Relaxed structures from a DFT study of these cases:
- C on O's site with added H near the interface of amorphous SiO2 on amorphous InGaZnO4
- C on O's site near the interface of amorphous SiO2 on amorphous InGaZnO4

They can include metastable forms and reference structures, such as a clean host or a free molecule. Learned potentials proposed many of the starting structures, and made any amorphous part.

A periodic cell (CGa20HIn20O149Si35Zn20, charge +3), relaxed in r2SCAN:
246
Lattice="11 0 0 0 11 0 0 0 26.3236" pbc="T T T"
Si 9.285 9.953 0.149
O 3.93 7.017 0.332
C 5.154 7.203 0.251
O 7.606 9.655 0.292
O 4.709 10.207 0.291
O 1.336 7.402 0.437
Zn 8.967 1.977 0.535
O 5.153 3.051 0.638
Zn 0.353 5.638 0.626
Ga 6.364 0.07 0.712
O 9.683 0.323 0.814
O 2.194 2.547 0.792
O 1.963 10.42 0.776
O 9.286 5.726 1.002
H 5.698 6.623 1.02
O 10.129 8.819 0.975
In 6.778 4.093 1.691
Ga 0.865 8.769 1.881
In 9.029 7.415 2.019
In 1.727 1.002 2.214
O 8.642 3.087 2.211
Zn 2.619 3.877 2.189
O 0.733 4.677 2.277
Zn 4.603 9.485 2.49
O 6.123 10.989 2.488
O 3.968 5.147 2.59
O 2.477 8.403 2.779
Ga 10.351 3.57 2.928
O 0.108 1.94 3.196
O 10.81 7.431 3.165
O 0.662 10.253 3.159
O 3.411 10.872 3.162
O 5.885 2.808 3.293
O 6.781 5.351 3.366
Zn 3.439 6.854 3.407
O 5.112 7.897 3.372
O 8.16 8.628 3.394
O 2.914 2.452 3.576
Zn 7.727 2.275 3.796
Ga 5.127 4.457 3.8
Zn 7.258 10.232 3.942
In 4.863 1.103 4.004
Zn 0.576 5.835 4.104
Zn 6.693 7.32 4.141
Ga 2.222 9.792 4.131
O 8.456 0.671 4.51
O 10.072 4.458 4.545
In 10.603 0.534 4.705
O 2.339 6.119 4.9
In 9.734 8.147 4.914
O 5.764 10.527 5.125
O 1.751 0.473 5.402
Ga 2.518 2.158 5.37
O 8.107 6.925 5.362
O 4.769 4.658 5.541
O 7.259 3.061 5.623
In 8.13 4.939 5.617
O 2.808 8.934 5.639
O 10.644 9.726 5.766
O 4.303 1.916 5.942
O 0.068 6.872 6.05
Zn 4.872 9.183 6.186
O 1.803 3.595 6.321
Ga 3.114 5.001 6.324
O 10.197 1.802 6.395
Zn 10.789 3.644 6.37
Ga 1.847 7.49 6.395
In 8.069 1.285 6.616
Ga 5.561 3.426 6.786
O 6.088 7.953 7.097
O 9.436 4.806 7.298
In 1.973 10.421 7.294
O 2.991 6.431 7.422
O 8.24 10.389 7.376
O 6.656 4.851 7.562
O 6.136 1.739 7.679
Ga 10.17 6.518 7.678
Zn 10.101 9.683 7.671
O 4.123 10.14 7.743
Ga 4.456 0.947 7.776
O 3.986 3.907 7.926
Ga 7.458 8.828 7.933
O 1.391 8.514 7.98
O 2.662 1.331 8.052
O 9.146 7.977 8.064
Zn 5.627 6.626 8.44
Zn 10.407 1.602 8.497
O 8.524 2.246 8.539
Ga 2.354 3.062 8.51
O 0.312 10.905 8.535
Ga 7.935 4.041 8.689
O 0.517 3.209 8.846
O 0.446 6.014 8.873
In 2.258 7.042 9.383
Ga 6.698 1.533 9.537
O 4.284 7.698 9.546
O 6.874 9.223 9.654
O 4.928 0.78 9.764
Ga 10.751 4.583 9.829
O 6.572 3.374 9.935
Zn 4.778 4.147 9.911
O 8.93 4.995 9.93
In 4.759 9.651 9.903
Zn 0.866 9.803 10.18
O 3.084 3.061 10.273
O 6.258 6.182 10.387
O 3.462 5.589 10.574
O 2.793 10.198 10.823
O 7.601 0.807 10.932
O 10.249 10.549 10.924
O 1.319 8.084 11.035
In 8.326 9.784 11.04
In 3.102 1.198 11.116
Ga 7.902 5.943 11.227
Ga 4.745 6.79 11.326
O 0.52 5.038 11.427
O 9.749 2.675 11.467
Zn 2.345 4.328 11.569
O 8.938 7.401 11.665
In 7.72 2.721 11.931
Ga 10.55 1.064 11.969
O 4.785 8.606 12.023
O 1.255 1.752 12.053
O 5.656 2.59 12.348
In 0.122 7.011 12.367
O 7.573 4.738 12.584
Zn 10.525 3.971 12.735
In 2.705 9.022 12.782
O 7.614 9.59 12.969
O 4.567 5.82 13.053
O 3.579 1.188 13.157
O 2.19 6.97 13.348
O 9.905 0.177 13.507
O 2.468 4.272 13.497
Ga 5.774 9.273 13.548
Si 5.103 1.617 13.566
Zn 8.52 7.954 13.586
O 5.929 0.222 13.665
O 10.216 5.643 13.707
O 10.407 8.506 13.7
O 1.363 10.271 13.74
In 5.934 4.322 13.922
Si 3.121 5.739 13.887
Zn 7.894 0.285 14.01
In 1.901 2.172 14.085
O 8.211 2.225 14.102
O 10.844 2.787 14.203
Si 10.843 9.991 14.179
O 6.592 7.73 14.299
O 4.088 9.269 14.511
O 5.134 2.615 14.804
Si 9.467 2.676 15.068
Si 9.761 5.607 15.262
O 8.632 6.786 15.433
O 3.455 5.804 15.462
O 9.132 4.165 15.624
O 6.387 5.348 15.574
Si 6.972 6.809 15.593
O 10.447 10.127 15.759
O 2.074 2.172 16.06
Si 4.057 9.771 16.076
O 0.03 5.914 16.194
O 5.434 10.603 16.25
O 9.748 1.661 16.29
O 2.787 10.674 16.449
O 7.95 10.862 16.378
Si 9.559 0.105 16.686
O 4.397 3.816 16.95
Si 3.613 5.201 16.965
O 6.584 7.569 16.953
O 4.136 8.551 17.123
Si 6.555 0.248 17.191
Si 2.504 1.116 17.17
O 6.349 1.845 17.326
O 2.121 5.025 17.571
Si 0.634 5.634 17.655
Si 5.017 2.641 17.84
Si 5.223 7.582 17.829
O 4.479 6.165 17.943
O 3.843 1.534 18.012
O 9.933 10.851 18.228
O 1.331 0.944 18.269
O 0.684 7.061 18.418
O 10.673 4.624 18.481
O 6.559 10.582 18.664
Si 10.97 0.769 19.088
O 5.472 3.336 19.247
O 10.16 2.151 19.321
O 5.754 8.109 19.271
Si 10.485 3.657 19.748
O 2.744 8.105 19.737
Si 5.98 9.62 19.814
Si 1.264 7.446 19.856
O 3.252 4.319 20.303
O 4.504 10.032 20.36
O 0.326 0.133 20.527
Si 4.828 4.087 20.498
O 0.304 8.519 20.586
O 0.816 3.584 20.662
O 9.278 4.233 20.701
O 1.361 6.138 20.806
O 5.458 5.55 20.855
Si 3.487 8.918 20.929
Si 1.909 4.658 21.109
O 6.941 9.647 21.111
Si 0.769 9.853 21.384
O 2.348 9.734 21.738
O 5.049 3.172 21.813
O 4.215 7.791 21.881
Si 5.172 6.512 22.113
O 6.296 0.943 22.233
Si 8.979 4.035 22.255
O 7.632 3.213 22.534
Si 6.965 10.504 22.485
O 6.614 7.078 22.592
Si 6.195 2.471 22.672
O 2.174 4.572 22.713
O 9.063 8.167 22.81
O 0.051 9.914 22.825
O 8.535 10.754 22.83
O 10.27 3.443 23.027
O 8.744 5.493 23.053
Si 8.077 6.984 23.218
Si 9.572 9.638 23.334
O 4.569 5.609 23.363
O 6.225 9.795 23.736
Si 3.141 5.028 23.902
O 5.71 2.602 24.217
Si 10.803 3.427 24.558
O 2.506 6.354 24.648
O 1.03 2.412 24.746
O 7.864 7.036 24.855
O 9.616 9.661 24.937
O 3.228 3.772 24.952
O 0.026 4.973 25.124
In 6.332 8.52 25.229
O 2.936 9.021 25.183
O 3.155 0.926 25.267
O 9.476 3.071 25.43
In 8.817 5.175 25.384
Si 2.467 2.416 25.512
Si 6.143 2.832 25.726
Si 2.524 7.546 25.691
O 7.05 4.23 25.915
Si 3.163 10.462 26.01
O 7.074 1.516 26.183

A periodic cell (CGa20HIn20O149Si35Zn20, charge +3), relaxed in r2SCAN:
246
Lattice="11 0 0 0 11 0 0 0 26.3236" pbc="T T T"
O 4.807 10.218 0.015
O 7.054 1.564 0.246
O 4.685 2.787 0.229
Si 9.67 10.023 0.232
In 8.689 4.529 0.277
In 4.595 4.868 0.359
O 1.537 7.353 0.532
O 8.02 9.928 0.465
Zn 9.019 1.714 0.701
O 2.057 10.267 0.66
Ga 6.445 10.91 0.718
O 10.316 0.386 0.81
O 2.103 2.485 0.875
Zn 0.291 5.848 0.858
O 10.239 8.775 1.091
O 9.402 5.971 1.445
In 8.434 7.748 1.694
In 1.366 0.777 1.911
Ga 0.969 8.552 2.011
O 8.933 3.145 2.064
Zn 2.527 3.732 2.424
O 0.848 4.678 2.371
O 4.149 5.111 2.395
O 6.016 10.669 2.431
Zn 4.459 9.47 2.565
O 2.741 8.45 2.766
H 5.765 7.207 2.891
Ga 10.5 3.542 3.003
O 3.309 0.031 3.081
O 5.948 2.748 3.06
O 0.098 7.366 3.179
O 0.68 10.136 3.157
O 0.3 1.925 3.296
Zn 3.456 6.793 3.431
O 5.262 7.768 3.499
Zn 7.756 2.387 3.554
O 8.108 8.529 3.571
Ga 5.449 4.413 3.671
O 3.163 2.648 3.781
In 4.844 1.191 3.927
O 6.89 5.562 3.894
Zn 7.279 10.247 3.953
Zn 0.626 5.785 4.211
Ga 2.253 9.954 4.175
O 8.492 0.747 4.301
O 10.167 4.387 4.614
In 10.608 0.534 4.732
In 9.926 8.131 4.713
O 2.46 6.044 4.869
Zn 6.812 7.361 4.907
O 5.709 10.565 5.017
O 1.78 0.476 5.436
Ga 2.567 2.161 5.427
O 4.775 4.506 5.383
O 7.268 3.01 5.516
In 8.193 4.915 5.515
O 2.886 8.936 5.564
O 10.717 9.71 5.725
O 8.569 6.952 5.78
O 4.323 1.831 6.008
O 0.24 6.882 6.015
Zn 4.84 9.312 6.158
Ga 3.219 4.948 6.273
O 10.194 1.765 6.398
O 1.838 3.591 6.39
Ga 1.981 7.495 6.385
In 8.061 1.292 6.521
Zn 10.818 3.61 6.479
Ga 5.601 3.383 6.689
O 6.127 7.922 6.8
O 8.2 10.309 7.08
O 9.424 4.772 7.297
In 1.978 10.447 7.332
O 3.23 6.441 7.355
O 6.635 4.848 7.471
Ga 10.069 6.582 7.484
Zn 10.062 9.705 7.577
O 6.177 1.711 7.652
O 4.138 10.155 7.745
Ga 4.466 0.971 7.795
Ga 7.49 8.77 7.815
O 4.033 3.901 7.888
O 1.525 8.513 7.943
O 2.658 1.326 8.125
Zn 5.334 6.604 8.166
O 9.185 8.04 8.219
Zn 10.389 1.597 8.531
O 8.523 2.23 8.489
Ga 2.36 3.092 8.477
O 0.274 10.88 8.51
Ga 7.93 4.054 8.614
O 0.425 6.072 8.707
O 0.503 3.234 8.803
In 2.234 7.046 9.354
Ga 6.742 1.521 9.487
O 4.294 7.718 9.472
O 6.851 9.248 9.488
Ga 10.732 4.685 9.698
O 4.944 0.792 9.756
O 6.598 3.361 9.889
Zn 4.82 4.187 9.87
O 8.903 4.989 9.894
In 4.756 9.663 9.889
O 3.103 3.101 10.24
Zn 0.854 9.803 10.17
O 6.194 6.111 10.343
O 3.409 5.635 10.524
O 2.785 10.207 10.799
O 7.612 0.765 10.889
In 8.319 9.701 10.925
O 10.227 10.522 10.891
O 1.306 8.083 11.012
In 3.107 1.22 11.064
Ga 7.853 5.936 11.162
O 0.479 5.065 11.337
Ga 4.731 6.79 11.271
O 9.729 2.644 11.427
Zn 2.306 4.351 11.504
O 8.883 7.406 11.604
Ga 10.531 1.044 11.923
In 7.704 2.737 11.856
O 1.241 1.726 11.998
O 4.764 8.599 11.991
O 5.657 2.584 12.31
In 0.102 7.003 12.334
O 7.569 4.746 12.548
Zn 10.503 3.966 12.655
In 2.688 9.024 12.764
O 7.562 9.576 12.848
O 4.544 5.816 13.012
O 3.572 1.203 13.115
O 2.171 6.973 13.339
O 2.424 4.278 13.428
O 9.89 0.166 13.466
Si 5.095 1.631 13.538
Zn 8.477 7.958 13.529
Ga 5.75 9.285 13.521
O 10.361 8.492 13.648
O 5.911 0.225 13.652
O 10.201 5.628 13.665
O 1.333 10.243 13.737
Zn 7.883 0.298 13.796
Si 3.1 5.726 13.848
In 5.938 4.334 13.885
In 1.883 2.183 14.025
O 8.193 2.214 14.031
O 10.827 2.781 14.148
Si 10.805 9.97 14.149
O 6.604 7.787 14.319
O 4.074 9.304 14.502
O 5.135 2.636 14.772
Si 9.444 2.651 15.006
Si 9.743 5.58 15.222
O 3.437 5.735 15.426
O 8.627 6.767 15.425
O 6.354 5.38 15.535
O 9.1 4.138 15.567
Si 6.97 6.826 15.592
O 10.367 10.086 15.717
O 2.174 2.233 15.987
Si 4.038 9.81 16.069
O 9.714 1.627 16.224
O 0.025 5.845 16.157
O 5.399 10.658 16.279
O 2.77 10.715 16.458
O 7.906 10.832 16.486
Si 9.513 0.08 16.662
Si 3.612 5.163 16.939
O 4.476 3.827 16.996
O 6.562 7.561 16.965
Si 2.512 1.186 17.135
O 4.114 8.578 17.106
Si 6.519 0.242 17.263
O 6.344 1.841 17.446
O 2.121 4.931 17.542
Si 0.635 5.548 17.611
Si 5.179 7.586 17.809
Si 5.019 2.657 17.935
O 4.412 6.184 17.915
O 3.809 1.582 18.058
O 1.276 1.088 18.169
O 9.96 10.829 18.187
O 10.662 4.55 18.441
O 0.709 6.971 18.384
O 6.448 10.559 18.736
Si 10.97 0.777 19.028
O 5.672 8.074 19.281
O 10.098 2.106 19.357
O 5.447 3.356 19.364
Si 10.499 3.608 19.732
Si 1.211 7.365 19.845
O 2.702 8.017 19.812
Si 5.898 9.564 19.867
O 0.425 0.085 20.409
O 0.902 3.479 20.541
O 3.325 4.449 20.477
O 0.212 8.447 20.508
O 4.428 9.961 20.47
Si 4.884 4.109 20.65
O 9.403 4.258 20.753
O 1.255 6.068 20.823
Si 3.392 8.855 21.015
Si 1.866 4.609 21.111
O 5.58 5.556 21.068
O 6.881 9.532 21.168
Si 0.648 9.786 21.307
O 2.193 9.604 21.812
O 5.095 3.195 21.972
O 4.154 7.75 21.986
O 6.287 0.911 22.076
Si 8.983 4.053 22.283
Si 5.077 6.473 22.285
O 7.725 3.078 22.404
Si 6.726 10.43 22.519
O 10.729 9.931 22.613
Si 6.296 2.391 22.669
O 1.981 4.447 22.732
O 8.513 5.475 22.961
O 6.386 7.061 23.14
O 10.239 3.58 23.178
O 8.916 8.085 23.216
O 8.197 10.574 23.22
O 4.33 5.56 23.431
Si 7.961 6.855 23.433
Si 9.452 9.618 23.484
O 5.667 9.871 23.586
Si 2.838 5.096 23.891
O 6.032 2.378 24.272
O 2.144 6.433 24.507
Si 10.612 3.424 24.743
O 0.923 2.472 24.858
In 5.443 8.496 25.006
O 9.953 9.759 25.005
O 3.003 3.973 25.116
O 3.083 8.937 25.091
O 3.033 0.943 25.202
O 7.941 6.809 25.222
O 9.253 2.815 25.458
Si 2.377 2.428 25.595
O 10.729 4.82 25.584
Si 2.646 7.427 25.681
Si 6.121 2.697 25.831
Si 3.197 10.455 25.879
C 7.218 7.492 26.02
O 6.666 4.263 26.123
O 4.155 6.865 26.131

A periodic cell (CGa20HIn20O149Si35Zn20, charge +4, net moment 1 μB), relaxed in r2SCAN:
246
Lattice="11 0 0 0 11 0 0 0 26.3236" pbc="T T T"
Si 9.299 9.997 0.121
O 7.588 9.764 0.174
O 6.813 1.779 0.291
O 4.704 10.183 0.252
O 4.714 3.512 0.483
Zn 0.513 5.706 0.544
O 1.609 7.418 0.533
Ga 6.372 0.086 0.73
O 9.593 0.443 0.662
Zn 8.86 2.14 0.656
In 5.295 5.524 0.678
O 2.142 2.529 0.768
O 2.014 10.385 0.818
O 9.588 5.906 0.954
O 10.1 8.955 1.118
C 6.89 7.064 1.243
Ga 0.963 8.778 1.844
Zn 2.894 3.861 2.078
In 8.968 7.475 2.081
In 1.83 1.013 2.201
O 9.017 3.216 2.252
O 1.032 4.75 2.262
Zn 4.483 9.514 2.343
O 6.109 10.838 2.496
O 4.293 5.298 2.558
O 2.663 8.49 2.8
Ga 10.659 3.62 2.909
H 5.915 7.507 2.965
O 10.917 7.482 3.124
O 6.039 2.847 3.2
O 0.727 10.247 3.204
O 3.487 10.963 3.225
O 0.439 2.027 3.384
Zn 7.874 2.417 3.543
O 3.147 2.539 3.508
Zn 3.545 6.912 3.458
O 5.289 8.005 3.519
Ga 5.57 4.526 3.756
O 8.212 8.546 3.779
Zn 7.374 10.272 3.903
In 5.014 1.208 3.978
O 6.991 5.695 4.023
Zn 0.751 5.911 4.015
Ga 2.295 9.88 4.163
O 8.552 0.781 4.382
O 10.345 4.521 4.561
In 10.672 0.605 4.716
O 2.482 6.17 4.883
In 10.033 8.26 4.888
Zn 6.944 7.443 5.017
Ga 2.599 2.232 5.237
O 5.991 10.752 5.207
O 1.839 0.549 5.43
O 4.789 4.569 5.425
In 8.396 4.929 5.441
O 7.317 3.129 5.632
O 2.947 9.001 5.633
O 8.707 6.952 5.931
O 10.786 9.852 5.885
O 4.308 1.912 5.979
O 0.311 6.993 6.073
Zn 4.944 9.432 6.114
Ga 3.196 5.002 6.237
O 1.895 3.604 6.306
O 10.199 1.841 6.405
Zn 10.894 3.664 6.383
Ga 2.036 7.569 6.436
In 8.025 1.288 6.477
Ga 5.639 3.473 6.72
O 6.183 7.992 6.817
O 9.469 4.764 7.336
In 1.996 10.53 7.296
O 3.242 6.459 7.377
O 8.204 10.425 7.354
Ga 10.051 6.638 7.474
O 6.168 1.798 7.673
O 6.563 4.911 7.662
Zn 10.058 9.815 7.714
O 4.192 10.206 7.726
Ga 4.498 1.021 7.759
O 4.037 3.95 7.923
Ga 7.518 8.799 7.895
O 1.608 8.614 8.049
Zn 5.319 6.588 8.069
O 2.729 1.331 8.292
O 9.223 8.105 8.311
Zn 10.417 1.69 8.442
O 8.518 2.228 8.52
Ga 2.423 3.13 8.491
Ga 7.948 4.056 8.629
O 0.336 10.986 8.571
O 0.416 6.161 8.727
O 0.578 3.287 8.798
In 2.262 7.055 9.361
Ga 6.822 1.49 9.471
O 4.364 7.672 9.461
Ga 10.749 4.731 9.64
O 6.847 9.149 9.588
O 5.037 0.755 9.798
Zn 4.899 4.231 9.848
In 4.763 9.643 9.838
O 8.918 4.966 9.933
O 6.646 3.293 10.011
Zn 0.887 9.729 10.073
O 3.178 3.127 10.287
O 6.154 5.965 10.507
O 3.347 5.674 10.563
O 2.793 10.152 10.754
O 7.653 0.718 10.949
In 3.059 1.177 10.896
O 10.228 10.361 10.871
In 8.328 9.549 10.989
O 1.309 8.068 11.061
Ga 7.858 5.881 11.2
O 0.454 5.019 11.331
Ga 4.701 6.782 11.283
O 9.747 2.552 11.431
Zn 2.31 4.344 11.508
O 8.85 7.369 11.667
Ga 10.508 0.908 11.86
O 1.207 1.62 11.922
In 7.734 2.689 11.895
O 4.73 8.553 12.014
In 0.103 6.955 12.357
O 5.667 2.627 12.508
Zn 10.524 3.904 12.625
O 7.645 4.685 12.605
In 2.648 8.98 12.743
O 7.524 9.502 12.929
O 3.539 1.13 13.007
O 4.475 5.766 13.041
O 9.85 0.086 13.431
O 2.36 4.203 13.436
O 2.119 6.913 13.376
Si 5.013 1.496 13.524
Zn 8.466 7.896 13.615
Ga 5.696 9.175 13.558
O 5.868 0.156 13.686
O 10.203 5.549 13.652
O 10.352 8.437 13.676
O 1.304 10.232 13.727
In 5.946 4.438 13.826
Zn 7.859 0.199 13.909
In 1.806 2.047 13.939
Si 3.029 5.652 13.884
O 8.142 2.125 14.033
O 10.773 2.716 14.113
Si 10.783 9.925 14.156
O 6.56 7.677 14.357
O 4.015 9.211 14.498
O 5.041 2.657 14.684
Si 9.395 2.588 14.992
Si 9.735 5.495 15.209
O 8.613 6.691 15.399
O 9.042 4.074 15.529
O 3.394 5.647 15.452
O 6.349 5.277 15.575
Si 6.959 6.734 15.644
O 10.341 10.056 15.717
O 2.214 2.008 15.88
O 0.01 5.721 16.14
Si 3.983 9.65 16.092
O 9.678 1.576 16.205
O 5.335 10.524 16.257
O 7.853 10.784 16.374
O 2.689 10.505 16.508
Si 9.46 0.034 16.657
O 4.372 3.682 16.937
Si 3.555 5.07 16.97
O 6.581 7.438 17.027
Si 2.429 1.005 17.114
O 4.122 8.393 17.074
Si 6.467 0.14 17.216
O 6.237 1.739 17.325
O 2.061 4.876 17.573
Si 0.574 5.515 17.638
Si 4.92 2.516 17.907
O 4.433 6.037 17.933
Si 5.182 7.46 17.868
O 3.725 1.423 18.012
O 1.147 1.014 18.084
O 9.833 10.809 18.194
O 0.64 6.999 18.274
O 10.566 4.577 18.493
O 6.46 10.479 18.686
Si 10.867 0.761 19.028
O 10.021 2.111 19.308
O 5.343 3.165 19.326
O 5.665 8.032 19.304
Si 1.173 7.395 19.735
O 2.643 8.078 19.651
Si 10.334 3.617 19.776
Si 5.869 9.549 19.872
O 3.128 4.106 20.35
O 0.336 0.076 20.399
O 4.374 9.958 20.363
O 0.177 8.446 20.453
Si 4.704 3.921 20.591
O 1.288 6.053 20.622
O 0.673 3.516 20.664
O 9.144 4.192 20.747
O 5.293 5.416 20.845
Si 3.349 8.832 20.908
Si 1.779 4.592 21.069
O 6.791 9.63 21.191
Si 0.621 9.767 21.29
O 2.18 9.601 21.72
O 4.073 7.68 21.82
O 4.955 3.056 21.93
Si 5.038 6.413 22.087
Si 8.848 3.962 22.315
O 6.092 0.819 22.513
O 7.538 3.064 22.534
O 6.503 6.952 22.5
O 1.972 4.657 22.671
O 10.793 9.878 22.656
Si 6.73 10.349 22.656
Si 6.097 2.383 22.836
O 8.935 8.019 22.922
O 10.174 3.376 23.029
O 8.274 10.568 23.113
O 8.571 5.382 23.171
O 4.421 5.536 23.345
Si 7.881 6.873 23.285
Si 9.441 9.501 23.397
O 5.925 9.508 23.776
Si 2.96 5.02 23.869
O 5.713 2.621 24.398
Si 10.641 3.356 24.582
O 2.404 6.31 24.712
O 0.816 2.273 24.82
O 3.003 3.693 24.82
O 7.564 6.956 24.909
O 9.749 9.513 24.981
O 2.861 9.057 25.098
O 3.07 0.904 25.24
O 10.98 4.858 25.164
O 9.236 3.078 25.378
Si 2.305 2.362 25.467
In 6.108 8.449 25.452
In 8.751 5.175 25.564
Si 2.769 7.534 25.689
Si 5.989 3.026 25.922
Si 3.127 10.434 25.945
O 6.867 4.422 26.025
O 4.364 7.258 26.169

A periodic cell (CGa20HIn20O149Si35Zn20, charge +4, net moment 1 μB), relaxed in r2SCAN:
246
Lattice="11 0 0 0 11 0 0 0 26.3236" pbc="T T T"
Si 9.32 10.043 0.102
O 4.761 10.229 0.108
O 7.617 9.846 0.205
O 6.753 1.832 0.394
Zn 0.532 5.727 0.512
O 1.629 7.436 0.55
O 9.663 0.507 0.582
Zn 8.838 2.161 0.633
O 4.684 3.668 0.551
Ga 6.311 0.103 0.741
O 2.167 2.504 0.742
In 5.399 5.666 0.818
O 2.099 10.377 0.842
O 9.606 5.946 0.932
O 10.124 9.014 1.107
C 6.654 7.438 1.417
Ga 1.021 8.796 1.837
Zn 3 3.874 1.986
In 8.979 7.503 2.016
In 1.888 1.017 2.203
O 9.056 3.221 2.227
O 1.072 4.742 2.204
H 6.325 8.091 2.233
O 6.054 10.782 2.516
O 4.318 5.405 2.64
Zn 4.554 9.444 2.717
Ga 10.705 3.626 2.883
O 2.72 8.485 2.873
O 10.94 7.499 3.097
O 6.028 2.867 3.183
O 0.732 10.265 3.164
O 0.478 2.042 3.381
O 3.487 10.975 3.362
Zn 7.87 2.49 3.516
O 3.164 2.565 3.467
Zn 3.696 6.992 3.719
O 8.224 8.568 3.677
Ga 5.563 4.539 3.781
Zn 0.82 5.918 3.885
Zn 7.409 10.293 3.874
In 5.037 1.242 4.011
O 7.021 5.659 3.963
Ga 2.23 9.878 4.197
O 8.558 0.83 4.289
O 5.16 8.243 4.273
O 10.373 4.546 4.524
In 10.65 0.628 4.683
O 2.428 6.173 4.933
Zn 6.85 7.423 4.92
In 9.989 8.22 4.854
Ga 2.562 2.235 5.181
O 6.163 10.899 5.29
O 1.758 0.583 5.444
O 4.775 4.604 5.449
In 8.413 4.952 5.4
O 7.301 3.159 5.613
O 2.685 9.032 5.738
O 10.644 9.87 5.825
O 4.266 1.908 5.943
O 8.601 6.985 5.882
Zn 5.023 9.327 5.987
O 0.2 7.021 6.129
O 1.876 3.576 6.306
Zn 10.877 3.679 6.346
Ga 3.172 5.002 6.287
In 7.903 1.243 6.392
O 10.119 1.864 6.37
Ga 1.919 7.522 6.471
Ga 5.636 3.518 6.733
O 6.229 7.965 6.961
O 9.446 4.786 7.311
In 2.018 10.501 7.276
O 3.034 6.424 7.44
Ga 10.003 6.639 7.531
O 8.181 10.52 7.506
O 4.273 10.166 7.596
Ga 4.513 0.988 7.675
O 6.138 1.848 7.656
O 6.572 4.907 7.707
Zn 10.036 9.834 7.665
O 4.005 3.928 7.898
Ga 7.519 8.852 7.936
O 1.543 8.67 8.21
O 2.747 1.267 8.265
O 9.223 8.14 8.316
Zn 10.341 1.702 8.375
Ga 2.39 3.065 8.428
Zn 5.647 6.617 8.356
O 0.291 0.025 8.544
O 8.482 2.24 8.511
Ga 7.953 4.046 8.629
O 0.552 3.26 8.761
O 0.369 6.169 8.785
Ga 6.824 1.477 9.448
In 2.28 6.977 9.383
O 4.348 7.649 9.48
O 6.852 9.119 9.648
O 5.047 0.717 9.745
Ga 10.766 4.691 9.659
Zn 4.839 4.148 9.809
In 4.766 9.621 9.784
O 8.934 4.937 9.937
O 6.608 3.287 10.015
Zn 0.905 9.619 9.964
O 3.133 3.072 10.234
O 6.25 6.101 10.426
O 3.447 5.593 10.565
O 2.804 10.12 10.718
O 10.314 10.33 10.834
O 7.684 0.721 10.924
In 3.074 1.135 10.871
In 8.355 9.577 10.993
O 1.355 8.033 11.075
Ga 7.912 5.902 11.194
O 0.507 4.989 11.33
Ga 4.747 6.763 11.297
O 9.778 2.554 11.411
Zn 2.351 4.288 11.509
O 8.925 7.369 11.668
Ga 10.558 0.915 11.807
O 1.245 1.624 11.913
In 7.76 2.691 11.861
O 4.748 8.532 12.024
In 0.135 6.928 12.36
O 5.698 2.619 12.51
Zn 10.579 3.875 12.627
O 7.638 4.691 12.571
In 2.678 8.971 12.734
O 7.562 9.482 12.928
O 3.571 1.111 12.984
O 4.527 5.748 13.043
O 9.874 0.048 13.341
O 2.413 4.175 13.434
O 2.161 6.887 13.367
Si 5.043 1.475 13.511
O 10.226 5.525 13.643
Zn 8.51 7.888 13.616
Ga 5.723 9.155 13.553
O 5.899 0.134 13.657
O 10.409 8.418 13.681
O 1.34 10.245 13.717
In 5.984 4.409 13.845
Zn 7.885 0.192 13.874
In 1.839 2.002 13.936
Si 3.073 5.629 13.88
O 8.18 2.11 14.006
O 10.809 2.686 14.117
Si 10.816 9.921 14.122
O 6.587 7.671 14.366
O 4.037 9.205 14.496
O 5.072 2.621 14.685
Si 9.42 2.579 14.98
Si 9.759 5.481 15.2
O 8.644 6.682 15.392
O 9.055 4.063 15.507
O 3.429 5.629 15.451
O 6.382 5.267 15.583
Si 6.989 6.726 15.647
O 10.341 10.084 15.67
O 2.236 1.996 15.882
O 0.034 5.694 16.134
Si 4.008 9.655 16.085
O 9.686 1.582 16.207
O 5.339 10.565 16.233
O 7.86 10.79 16.362
O 2.701 10.49 16.507
Si 9.466 0.036 16.64
O 4.393 3.683 16.968
Si 3.58 5.074 16.98
O 6.624 7.423 17.038
Si 2.448 0.99 17.117
O 4.18 8.412 17.078
Si 6.476 0.154 17.203
O 6.257 1.752 17.338
O 2.085 4.886 17.579
Si 0.588 5.503 17.638
Si 4.933 2.509 17.931
O 4.456 6.051 17.933
Si 5.224 7.465 17.877
O 3.743 1.407 18.012
O 1.162 1.007 18.083
O 9.853 10.793 18.17
O 0.63 6.991 18.268
O 10.582 4.559 18.489
O 6.463 10.477 18.663
Si 10.874 0.748 19.017
O 10.028 2.097 19.296
O 5.7 8.038 19.316
O 5.337 3.121 19.372
O 2.64 8.078 19.629
Si 1.177 7.384 19.726
Si 10.327 3.604 19.773
Si 5.873 9.569 19.866
O 4.367 9.96 20.331
O 0.333 0.058 20.388
O 3.109 4.039 20.381
O 0.182 8.427 20.458
Si 4.687 3.883 20.63
O 1.312 6.036 20.6
O 0.648 3.512 20.686
O 9.12 4.171 20.727
O 5.252 5.391 20.842
Si 3.35 8.831 20.884
Si 1.77 4.575 21.083
O 6.782 9.721 21.185
Si 0.626 9.754 21.286
O 2.187 9.601 21.703
O 4.071 7.682 21.796
O 4.942 3.048 21.989
Si 5.026 6.409 22.073
Si 8.829 3.972 22.302
O 6.504 6.937 22.438
O 7.522 3.076 22.549
O 6.069 0.836 22.682
O 1.955 4.676 22.685
O 10.809 9.87 22.657
Si 6.747 10.373 22.682
Si 6.089 2.416 22.923
O 8.916 8.044 22.887
O 10.152 3.381 23.017
O 8.572 5.403 23.137
O 8.306 10.613 23.082
Si 7.866 6.892 23.25
O 4.406 5.552 23.342
Si 9.439 9.513 23.377
O 6.017 9.428 23.758
Si 2.959 5.013 23.88
O 5.744 2.747 24.483
Si 10.611 3.372 24.569
O 0.777 2.288 24.822
O 3.003 3.66 24.795
O 2.394 6.279 24.758
O 7.553 6.954 24.87
O 9.725 9.51 24.966
O 10.948 4.877 25.146
O 2.858 9.045 25.09
O 3.026 0.884 25.188
Si 2.281 2.34 25.438
O 9.197 3.119 25.368
In 8.728 5.23 25.548
In 6.136 8.47 25.5
Si 2.789 7.529 25.699
Si 3.165 10.428 25.918
Si 5.968 3.117 26.028
O 4.38 7.255 26.148
O 6.897 4.474 26.203
